{"compound": "IGZO", "space_group": "P2/m", "system": "substitutional cobalt impurity at the gallium site (CoGa), ordered cations, ground-state configuration in each charge state", "method": "DD-r2SCAN", "remark": "not checked against measurements", "ε(-/0) − E_v [eV]": 2.61, "shift per unit pressure of the (0/-1) defect level measured from the valence band edge, E_T − E_V [meV/GPa]": 12, "rate of change with pressure of E_C − E_T for the (0/-1) level [meV/GPa]": 11}
{"compound": "rutile SnO2", "space_group": "P42/mnm", "system": "interstitial Mg", "method": "DD-RSH-CAM + a hydrogenic model with r2SCAN's band mass", "remark": "a lower state may be missing; the host's gap may be too wide; this method missed its lab check", "ε(+/2+) − E_v [eV]": 4.04, "E_c − ε(+/2+) [eV]": 0.10, "ε(0/+) − E_v [eV]": 4.12, "E_c − ε(0/+) [eV]": 0.03}
{"compound": "monoclinic HfO2", "space_group": "P21/c", "system": "C on Hf's site", "method": "r2SCAN with HSE06 band edges", "remark": "an unsure finite-size correction; the host's gap may be too narrow", "ε(4-/2-) − E_v [eV]": 4.79, "E_c − ε(4-/2-) [eV]": 0.90}
{"compound": "α-silicon nitride", "space_group": "P31c", "system": "substitutional bismuth impurity at the silicon site (BiSi), Wyckoff 6c, CN = 4 (N), d_avg = 1.74 Å", "method": "G0W0@r2SCAN + r2SCAN relaxation energies", "remark": "spin-orbit coupling matters here, and is left out; a charge may not be stable; an unsure finite-size correction; the carriers may be the host's own; the host's gap may be too narrow; not converged with the cell's size; not checked against measurements", "ε(4-/3-) − E_v [eV]": 6.50, "ε(5-/4-) − E_v [eV]": 6.39}
{"compound": "4H-silicon carbide", "system": "vacancy–fluorine complex (VSi–FC), on the hexagonal site of Si and the quasi-cubic site of C, magnetic moment 1 μB at charge -2 and 0 μB at charge -3, metastable configuration at charge -3", "method": "DD-r2SCAN", "ε(3-/2-) − E_v [eV]": 3.06, "E_c − ε(3-/2-) [eV]": 0.45}
{"compound": "3R-MoS2", "space_group": "R3m", "system": "Ga on Mo's site", "method": "r2SCAN+rVV10 with HSE06 band edges", "remark": "this method missed its lab check", "ε(-/0) − E_v [eV]": 0.42, "E_c − ε(-/0) [eV]": 1.01, "ε(2-/-) − E_v [eV]": 0.90, "E_c − ε(2-/-) [eV]": 0.53}
{"compound": "α-germanium telluride", "system": "substitutional indium impurity at the germanium site (InGe)", "method": "DD-RSH-CAM", "remark": "spin-orbit coupling matters here, and is left out; may be too deep; this method missed its lab check", "ε(-/0) − E_v [eV]": 0.09, "E_c − ε(-/0) [eV]": 0.46}
{"compound": "cadmoselite (cadmium selenide)", "system": "substitutional boron impurity at the cadmium site (BCd)", "method": "HSE06 + a hydrogenic model with r2SCAN's band mass", "remark": "spin-orbit coupling matters here, and is left out; this method missed its lab check", "ε(0/+) − E_v [eV]": 1.57, "E_c − ε(0/+) [eV]": 0.02}
{"compound": "beta-gallium oxide", "system": "substitutional technetium on the gallium site, 6-coordinate Ga site, mean Ga–O bond length 2.00 Å, spin-only moments 2 μB (charge +2) and 3 μB (charge +1)", "method": "r²SCAN", "remark": "this method missed its lab check", "ε(+/2+) − E_v [eV]": 0.31, "E_c − ε(+/2+) [eV]": 2.72}
{"compound": "PZT 50/50", "space_group": "R3m", "system": "substitutional copper impurity at the titanium site (CuTi)", "method": "DD-RSH-CAM", "remark": "less sure for a partly filled d or f shell; this method missed its lab check", "ε(2-/+) − E_v [eV]": 0.61, "E_c − ε(2-/+) [eV]": 3.78, "ε(3-/2-) − E_v [eV]": 3.91, "E_c − ε(3-/2-) [eV]": 0.48}
{"compound": "N adatom on a freestanding h-BN monolayer", "method": "HSE06", "remark": "such values missed their lab check", "ε(0/+) − E_v [eV]": 0.29, "CTL (+1/0) w.r.t. vacuum [eV]": -6.28, "ε(-/0) − E_v [eV]": 2.49, "CTL (0/-1) w.r.t. vacuum [eV]": -4.08}
{"compound": "GeSi3", "space_group": "P-4m2", "system": "substitutional lithium impurity at the germanium site (LiGe), alloy with ordered site occupancies", "method": "r2SCAN with HSE06 band edges", "remark": "a charge may not be stable; this method missed its lab check", "ε(2-/-) − E_v [eV]": 0.80, "E_c − ε(2-/-) [eV]": 0.13}
{"compound": "free-standing 1T-SnS2 monolayer with C at the Sn site", "method": "rev-vdW-DF2", "remark": "such values missed their lab check", "ε(0/2+) − E_v [eV]": 0.28, "E_c − ε(0/2+) [eV]": 1.20, "CTL (+2/0) w.r.t. vacuum [eV]": -6.66}
{"compound": "α-molybdenum ditelluride", "system": "substitutional indium impurity at the molybdenum site (InMo)", "method": "r2SCAN+rVV10 with HSE06 band edges", "remark": "a charge may not be stable; this method missed its lab check", "ε(-/0) − E_v [eV]": 0.56, "E_c − ε(-/0) [eV]": 0.62, "ε(2-/-) − E_v [eV]": 1.00, "E_c − ε(2-/-) [eV]": 0.19}
{"compound": "N on O's site in amorphous In-Zn oxide (In:Zn = 5:1)", "system": "at an O site originally bonded to Zn at 2.04 Å, In at 2.27 Å, In at 2.32 Å, In at 2.43 Å, In at 2.53 Å", "method": "r²SCAN", "remark": "a learned potential made the glass; not checked against measurements, and a related check on crystals missed; one site in one model", "ε(-/+) − E_v [eV]": 0.70}
{"compound": "cubic diamond (carbon)", "system": "substitutional fluorine impurity (FC), spin magnetic moments of 2 and 1 μB in charge states -1 and -2, respectively", "method": "DD-r2SCAN", "ε(2-/-) − E_v [eV]": 5.30, "E_c − ε(2-/-) [eV]": 0.28}
{"compound": "HZO", "space_group": "Pc", "system": "missing oxygen atom (VO), ordered alloy, ground-state structure in each charge state", "method": "r²SCAN", "remark": "its two charges lie on unlike sites or axes; not checked against measurements", "ε(+/2+) − E_v [eV]": 2.91, "shift per unit pressure of the (+2/+1) defect level measured from the valence band edge, E_T − E_V [meV/GPa]": -13, "rate of change with pressure of E_C − E_T for the (+2/+1) level [meV/GPa]": 26}
{"compound": "cubic Y2O3", "space_group": "Ia-3", "system": "interstitial N", "method": "r2SCAN with HSE06 band edges", "remark": "a lower state may be missing; a charge may not be stable; the host's gap may be too narrow", "ε(+/2+) − E_v [eV]": 1.84, "E_c − ε(+/2+) [eV]": 3.81, "ε(0/+) − E_v [eV]": 1.90, "E_c − ε(0/+) [eV]": 3.76}
{"compound": "substitutional defect Br_Se in an unsupported 2H-WSe2 sheet one monolayer thick", "method": "HSE06", "remark": "such values missed their lab check", "ε(0/+) − E_v [eV]": 1.33, "E_c − ε(0/+) [eV]": 0.75, "CTL (+1/0) w.r.t. vacuum [eV]": -4.15, "ε(-/0) − E_v [eV]": 2.09, "E_c − ε(-/0) [eV]": -0.02, "CTL (0/-1) w.r.t. vacuum [eV]": -3.38}
{"compound": "wurtzite AlN", "space_group": "P63mc", "system": "B on Al's site next to interstitial H, in its lowest form at each charge", "method": "DD-r2SCAN", "remark": "not checked against measurements", "ε(-/+) − E_v [eV]": 4.44, "shift per unit pressure of the (+1/-1) defect level measured from the valence band edge, E_T − E_V [meV/GPa]": 5, "rate of change with pressure of E_C − E_T for the (+1/-1) level [meV/GPa]": 39}
{"compound": "indium phosphide", "system": "substitutional gold impurity at the indium site (AuIn)", "method": "r2SCAN+rVV10 with HSE06 band edges", "remark": "spin-orbit coupling matters here, and is left out; less sure for a partly filled d or f shell", "ε(-/0) − E_v [eV]": 0.55, "E_c − ε(-/0) [eV]": 0.86, "ε(2-/-) − E_v [eV]": 0.97, "E_c − ε(2-/-) [eV]": 0.44}
{"compound": "interstitial Co inside the layer in free-standing monolayer 2H-MoSe2", "method": "rev-vdW-DF2", "remark": "the same atoms are lower as another defect; such values missed their lab check", "ε(0/+) − E_v [eV]": -0.07, "E_c − ε(0/+) [eV]": 1.56, "CTL (+1/0) w.r.t. vacuum [eV]": -5.60, "ε(-/0) − E_v [eV]": 0.85, "E_c − ε(-/0) [eV]": 0.64, "CTL (0/-1) w.r.t. vacuum [eV]": -4.68}
{"compound": "α-quartz germanium dioxide", "space_group": "P3_121", "system": "substitutional zirconium impurity at the germanium site (ZrGe)", "method": "DD-RSH-CAM", "remark": "less sure for a partly filled d or f shell; a charge may not be stable; the carriers may be the host's own; the host's gap may be too wide", "ε(+/2+) − E_v [eV]": 2.17, "E_c − ε(+/2+) [eV]": 6.50}
{"compound": "N_Se in free-standing puckered monolayer SnSe", "method": "HSE06", "remark": "the defect holds the carrier little better than the perfect sheet does; an unsure charge correction; such values missed their lab check", "ε(2-/-) − E_v [eV]": 1.74, "E_c − ε(2-/-) [eV]": -0.14, "CTL (-1/-2) w.r.t. vacuum [eV]": -3.04}